When interstitial Ne (Ne(i)) in Mo5C2 (molybdenum carbide) (#15) is calculated with r2SCAN, the binding energy of one added Ne atom is -6.36 eV, the volume that one added Ne atom takes up is 12.1 Å³ and the change of the cell's net moment with one Ne atom added is 0.00 μB.

We ran r2SCAN on interstitial Ne (Ne(i)) in LaMgGeSi (#141) and found that its binding energy of one added Ne atom is -2.13 eV, its volume that one added Ne atom takes up is 10.3 Å³ and its change of the cell's net moment with one Ne atom added is 0.00 μB.

We ran r2SCAN on interstitial Ne (Ne(i)) in IrPt2 intermetallic (#164) (remark: with the framework broken) and found that its binding energy of one added Ne atom is -7.81 eV.

When interstitial Ne (Ne(i)) in MgSi (magnesium silicide) (#11) is calculated with r2SCAN, the binding energy of one added Ne atom is -2.41 eV, the volume that one added Ne atom takes up is 20.2 Å³ and the change of the cell's net moment with one Ne atom added is 0.00 μB.

We ran r2SCAN on interstitial Ne (Ne(i)) in GdZrCu4Si4 (gadolinium zirconium copper silicide) (#123) and found that its binding energy of one added Ne atom is -5.32 eV, its volume that one added Ne atom takes up is 20.6 Å³ and its change of the cell's net moment with one Ne atom added is 0.01 μB.

When interstitial Ne in MgZr2N3 (Pnma) is calculated with r2SCAN, the binding energy of one added Ne atom is -5.92 eV, the volume that one added Ne atom takes up is 12.9 Å³ and the change of the cell's net moment with one Ne atom added is 0.00 μB.

When interstitial Ne in Pt3Si2 (Cmcm) is calculated with r2SCAN (remark: with the framework broken), the binding energy of one added Ne atom is -2.94 eV.

We ran r2SCAN on interstitial Ne (Ne(i)) in HfAl4C4 (hafnium aluminum carbide) (#164) and found that its binding energy of one added Ne atom is -4.19 eV, its volume that one added Ne atom takes up is 8.9 Å³ and its change of the cell's net moment with one Ne atom added is 0.00 μB.

We ran r2SCAN+rVV10 on interstitial Ne (Ne(i)) in GeAsTe2 (#123) and found that its binding energy of one added Ne atom is -1.58 eV, its volume that one added Ne atom takes up is 77.4 Å³ and its change of the cell's net moment with one Ne atom added is 0.00 μB.

When interstitial Ne (Ne(i)) in Nb8Ni2PdSb4 (niobium nickel palladium antimonide) (#121) is calculated with r2SCAN, the binding energy of one added Ne atom is -2.82 eV, the volume that one added Ne atom takes up is 10.8 Å³ and the change of the cell's net moment with one Ne atom added is 0.00 μB.

When interstitial Ne in monoclinic ZrO2 (P21/c) is calculated with r2SCAN, the binding energy of one added Ne atom is -2.55 eV, the volume that one added Ne atom takes up is 6.0 Å³ and the change of the cell's net moment with one Ne atom added is 0.00 μB.

We ran r2SCAN on interstitial Ne (Ne(i)) in PbO2 (plumbic oxide) (#62) and found that its binding energy of one added Ne atom is -1.55 eV, its volume that one added Ne atom takes up is 11.8 Å³ and its change of the cell's net moment with one Ne atom added is 0.00 μB.